Computed values

Crystal & Case & Functional & Remark & Principal titanium-47 hyperfine parameter closest to zero [MHz] & Intermediate-magnitude principal value of the ⁴⁷Ti hyperfine tensor [MHz] & ⁴⁷Ti hyperfine matrix eigenvalue with the largest absolute value [MHz] & Core-polarization contribution to the ⁴⁷Ti isotropic hyperfine coupling [MHz] \\
\hline
anatase titanium(IV) oxide & N substituting for O adjacent to N substituting for O, charge +1, spin 1/2, about Cs symmetry, nucleus: Ti with 5 O at 1.93 to 2.01 Å and 1 N at 2.05 Å, 2.05 Å from the atom with the most spin & DFT-HSE06 & hardly checked against measurements for such a metal; this charge is never the stable one; much of the isotropic part may be the PAW potential's error; the orbital term is left out, and may be large & 6.65 & 7.59 & 14.9 & 8.34 \\